reaction H2* → 2 H* on Si-terminated NiSi2(111) precovered with 7.8 H per nm², surface cell area 1.15 nm² by RPBE//rev-vdW-DF2 (remark: not checked against measurements) -> energy change of the surface reaction, each species adsorbed on its own 0.39 eV
Al–H bond scission in AlH* to give Al* and H* on Al-terminated Ni2Al3(10-11) by rev-vdW-DF2 (remark: this method puts whole depositions too far uphill) -> energy change of the surface reaction, each species adsorbed on its own -0.22 eV
amorphous GeSe, reaction Ge-Ge + H2 → Ge-H + H-Ge of one molecule with one Ge-Ge bond, at one 2.55 Å bond picked as typical, with the attacked Ge bonded to 2 Se and 2 Ge, and the leaving Ge to 3 Se and 1 Ge at angles of 105°, 115° and 132° to the bond by r2SCAN on r2SCAN+rVV10 geometries (remark: the same calculation in r2SCAN+rVV10 missed its lab check on reaction energies; a learned potential made the glass; includes a lasting rearrangement of the glass) -> energy change on reaction, starting from the free gas and the gas-free glass (negative when favoured) 0.57 eV
a-GeS2, reaction S-S + H2O → S-OH + H-S of one molecule with one S-S bond, one 2.06 Å site chosen for a low transition-state energy, attacked S having 1 S and 1 Ge nearest neighbours, leaving S having 1 S and 1 Ge, at an angle of 100° to the bond by rev-vdW-DF2 on r2SCAN+rVV10 geometries (remark: the same calculation in r2SCAN+rVV10 missed its lab check on reaction energies; a learned potential made the glass) -> energy change on reaction, starting from the free gas and the gas-free glass (negative when favoured) 0.92 eV